{"formula": "strontium monoaluminate (SrAl2O4)", "sg": "No. 5", "xc": "DFT (r2SCAN)", "net magnetic moment [μB per atom]": 0.0}
{"formula": "Cu1 Te8 Ti4", "sg": "No. 156", "xc": "DFT (r2SCAN)", "remark": "the magnetic order is undecided", "net magnetic moment [μB per atom]": 0.0}
{"formula": "Ba8 C7 N8 Nb8", "sg": "No. 115", "xc": "DFT (r2SCAN)", "net magnetic moment [μB per atom]": 0.0}
{"formula": "BeGeSi29N40", "sg": "P1", "xc": "DFT (r2SCAN)", "net magnetic moment [μB per atom]": 0.0}